## Cs2NaMoBr6 [No. 225]
r²SCAN+U+rVV10 results
average atomic basin volume of cesium from Bader analysis: 38.5 Å^3
average atomic basin volume of sodium from Bader analysis: 9.0 Å^3
average atomic basin volume of molybdenum from Bader analysis: 15.1 Å^3
average atomic basin volume of bromine from Bader analysis: 37.6 Å^3

## Y2NiZn [Amm2]
r2SCAN meta-GGA results
interband part of Im ε(ω) at a photon energy of 0.5 eV: 83
interband part of Im ε(ω) at a photon energy of 0.75 eV: 65
interband part of Im ε(ω) at a photon energy of 1 eV: 41
interband part of Im ε(ω) at a photon energy of 1.25 eV: 28
interband part of Im ε(ω) at a photon energy of 1.5 eV: 19
interband part of Im ε(ω) at a photon energy of 2 eV: 15

## ZrTa2Ru2 [No. 63]
r2SCAN meta-GGA results
formation energy from the elements: -0.41 eV per atom

## RaYAgS3 [No. 12]
r²SCAN+rVV10 results
minimum Ag–S interatomic distance: 2.60 Å
minimum Y–S interatomic distance: 2.75 Å
minimum Ra–S interatomic distance: 3.11 Å

## Sr2ScHfAs4 [No. 10]
r²SCAN+rVV10 results
density of states at the Fermi energy including spin-orbit interaction: 0.31 per eV per atom

## Y3ScC2S2 [No. 156]
r2SCAN meta-GGA results
effective hole mass parallel to the ab plane: 0.55 m₀
m*h,∥c: 0.46 m₀

## Ba2Ir3As4 [No. 69], 193Ir Mössbauer spectrum
r2SCAN meta-GGA results
mean IS (vs. metallic Ir): -0.56 mm/s

## La4MnOS6 [No. 186]
r2SCAN meta-GGA results
average spin moment ms per Mn site including the moments it induces: 5 Bohr magnetons